First-principles data

- interstitial oxygen in amorphous indium gallium zinc oxide (In:Ga:Zn = 1:1:2): DFT (r2SCAN) (remark: a learned potential made the glass; not checked against measurements; it may sooner change its charge at most sites; a lower hop is often missed) standard deviation over sites of the lowest single-hop barrier (charge 0, the O-O bond passes to another pair of O) 0.18 eV